DFT results

A (111)-oriented surface of Pd6BBi2 (Fm-3m) (9.6 Å film) was studied in PET-OMAD-S (machine-learned potential), where its surface energy σ equals 0.77 J/m^2.

Within r²SCAN, a (001)-oriented surface of ZrNiGe (Pnma) (3.6 Å film) is found to have a surface energy σ of 2.13 J/m^2.

Within SCAN, In4AlN5 (I-4m2) is found to have a calculated band gap of 0.38 eV.

A (001)-oriented surface of UPO4Cl (Cmcm) (7.0 Å film) was studied in HSE06, where its net magnetization equals 0.29 μ_B/atom.

A nanosheet of InGa3Se3S (Pm) (1 layer) was studied in evGW0@r²SCAN, where its calculated smallest direct gap equals 3.871 eV.

Within HSE06, a (100)-oriented surface of Hf6C3N2O (C2/m) (13.7 Å film) is found to have an electron work function of 2.30 eV.

Within optB88-vdW, a (110)-oriented surface of HfNbMnCo (F-43m) (4.3 Å film) is found to have an average DOS within approximately ±0.2 eV of the Fermi level of 1.157 states/eV per atom, a spin polarisation in the vicinity of the Fermi level of -25.74 % and a largest local spin magnetic moment μ_spin of 1.991 μB.

Y2CrAgC (P4/mmm) was studied in r²SCAN, where its average DOS within approximately ±0.4 eV of the Fermi level equals 0.419 states/eV per atom, its spin polarisation in the vicinity of the Fermi level equals -5.88 % and its largest local spin magnetic moment μ_spin equals 2.489 μB.